DFT results

compound & space group & case & method & remark & result \\
\hline
neodymium oxytelluride (Nd2O2Te) & #139 & - & r2SCAN & - & electronic permittivity 6.26; ionic permittivity 13.9; refractive index 2.50; birefringence 0.244; reflectance below the gap 0.184; electronic polarisability 16.2 Å³ per formula unit \\
SnTi3O8 & #3 & - & r2SCAN & - & static dielectric constant 44 \\
chalcopyrite cadmium tin diphosphide & - & - & r²SCAN+rVV10 & - & mean linear thermal expansion at 300 K 4.6 ppm/K; mean linear thermal expansion from 300 to 1000 K 5.3 ppm/K; fully quasi harmonic thermal expansion at 300 K 4.7 ppm/K; mean Gruneisen parameter at 300 K 0.62; thermal pressure at 300 K 0.92 MPa/K; zero point swelling 0.40 % of volume \\
Hg3SeS2 & #9 & - & r²SCAN + SOC & The undoped crystal's own electrons and holes change the coefficient by 10 μV/K or more up to 10¹⁹ per cm³ at 300 K, up to 10²⁰ at 600 K and up to 10²⁰ at 900 K, and the second set's often at heavier doping and lower temperature too. Those values, of which some even have their sign reversed, hang on the overlap, and on giving electrons and holes the same relaxation time. r2SCAN can close a real gap & undoped conductivity over relaxation time (third, 300 K) 0.85 ×10¹⁸ per Ω m s; undoped conductivity over relaxation time (third, 600 K) 2.2 ×10¹⁸ per Ω m s; undoped conductivity over relaxation time (third, 900 K) 3.9 ×10¹⁸ per Ω m s \\
HoNaS2 & #166 & conduction-band electrons & r²SCAN + SOC & - & Seebeck coefficient at 300 K (doping 1e+18 per cm³) -534 μV/K; Seebeck coefficient at 300 K (doping 1e+19 per cm³) -338 μV/K; Seebeck coefficient at 300 K (doping 1e+20 per cm³) -155 μV/K; Seebeck coefficient at 300 K (doping 1e+21 per cm³) -43 μV/K \\
AgAlP2S6 & Fdd2 & - & r2SCAN & - & strongest infrared line 568 cm-1; strongest infrared line's intensity 396 km/mol; total infrared intensity 3537 km/mol; highest polar longitudinal frequency 614 cm-1 \\
Si2Te3S & #8 & - & r²SCAN + SOC & The undoped crystal's own electrons and holes change the coefficient by 10 μV/K or more up to 10¹⁹ per cm³ at 900 K, and the second set's often at heavier doping and lower temperature too. Those values hang on the gap, and on giving electrons and holes the same relaxation time. r2SCAN usually makes a gap too narrow. HSE06 gives these bands a gap of 1.38 eV & undoped Seebeck coefficient with scattering by density of states (600 K) -762 μV/K; undoped Seebeck coefficient with scattering by density of states (900 K) -525 μV/K \\
Sr3BaSi2 & #26 & conduction-band electrons & HSE06 + SOC & - & Seebeck coefficient at 900 K (doping 1e+18 per cm³) -268 μV/K; Seebeck coefficient at 900 K (doping 1e+19 per cm³) -291 μV/K; Seebeck coefficient at 900 K (doping 1e+20 per cm³) -144 μV/K; Seebeck coefficient at 900 K (doping 1e+21 per cm³) -83 μV/K \\
Ba2NdNbO6 & Fm-3m & holes & r²SCAN + SOC & - & Seebeck coefficient at 600 K (doping 1e+18 per cm³) 849 μV/K; Seebeck coefficient at 600 K (doping 1e+19 per cm³) 651 μV/K; Seebeck coefficient at 600 K (doping 1e+20 per cm³) 453 μV/K; Seebeck coefficient at 600 K (doping 1e+21 per cm³) 258 μV/K \\
alpha-disodium disilicate & - & - & r2SCAN & without LO-TO splitting & highest zone-center phonon frequency 1245 cm⁻¹ \\
LiSr3TaO6 & R-3c & - & r2SCAN & - & Frohlich mass (hole) 3.3 m_e; Frohlich mass (electron) 1.1 m_e \\
BaCo3V2O10H2 & #166 & - & r²SCAN+U & - & net magnetic moment 0.0 μB per atom \\